DFT results

| compound | system | method | remark | trap energy E_T − E_V for the 0/-2 transition, with respect to the a-Al₂O₃ valence band [eV] |
|---|---|---|---|---|
| a-Al₂O₃/a-SiO₂ interface with a nearby oxygen vacancy | 0.5 Å deep in a-SiO₂, measured from interface 1 | TASK | one site in one model; the defect moves or rebonds away from this site; the same calculation in HSE06 missed its lab check | 5.09 |